amorphous In-Ga-Zn oxide (In:Ga:Zn = 1:4:1), Ga atom (bonded to 5 O; 3.60 Å from the defect) at an O vacancy (charge +2; the missing O was bonded to 1 In and 3 Ga; nearest metals Ga at 2.1 Å, Ga at 2.2 Å, Ga at 2.3 Å, In at 2.5 Å and Ga at 3.1 Å) by HSE06 on r2SCAN geometries (remark: such values missed their lab check; a learned potential made the glass; includes a lasting rearrangement of the glass) -> gallium-71 quadrupolar coupling C_Q 19.6 MHz
In-Ga-O in the amorphous phase (In:Ga at. ratio 1:2), Ga atom (bonded to 4 O; 2.60 Å from the defect) at interstitial H (charge -1; as a hydroxyl; nearest metals Ga at 2.4 Å, Ga at 2.5 Å, Ga at 2.6 Å, Ga at 2.6 Å and In at 2.8 Å) by HSE06 on r2SCAN geometries (remark: such values missed their lab check; a learned potential made the glass; metals trap two of the electrons, and in HSE06 such forms are almost never as stable as charge +1; includes a lasting rearrangement of the glass) -> gallium-71 quadrupolar coupling C_Q -24.1 MHz
Ga-Zn-O in the amorphous phase (Ga:Zn at. ratio 2:1), Ga atom (with a share of the trapped electrons; neighbours O at 1.87, 1.89 and 1.94 Å; nearest metal Ga at 2.67 Å; 1.43 Å from the defect) at an O vacancy (charge 0; the missing O was bonded to 2 Ga and 1 Zn; nearest metals Ga at 1.4 Å, Ga at 1.7 Å, Zn at 2.1 Å, Ga at 3.5 Å and Ga at 3.8 Å) by HSE06 on r2SCAN geometries (remark: such values missed their lab check; a learned potential made the glass; the sign means little, as η is near 1) -> gallium-71 quadrupolar coupling C_Q -13.4 MHz, quadrupolar asymmetry 0.90
Ga-Zn-O in the amorphous phase (Ga:Zn at. ratio 5:1), Ga atom (bonded to 4 O; 3.90 Å from the defect) at an O vacancy holding one H (charge -1; as H on metal; the missing O was bonded to 3 Ga; nearest metals Ga at 1.8 Å, Ga at 1.8 Å, Ga at 2.5 Å, Ga at 3.4 Å and Ga at 3.7 Å) by r2SCAN (remark: such values missed their lab check; a learned potential made the glass; metals trap two of the electrons) -> gallium-71 quadrupolar coupling C_Q 10.9 MHz, quadrupolar asymmetry 0.06
amorphous Ga2O3, Ga atom (bonded to 5 O; 3.94 Å from the defect) at an O vacancy holding one H (charge +1; as H on metal; the missing O was bonded to 3 Ga; nearest metals Ga at 1.9 Å, Ga at 2.0 Å, Ga at 2.4 Å, Ga at 2.8 Å and Ga at 3.6 Å) by r2SCAN (remark: such values missed their lab check; a learned potential made the glass) -> gallium-71 quadrupolar coupling C_Q 13.4 MHz, quadrupolar asymmetry 0.16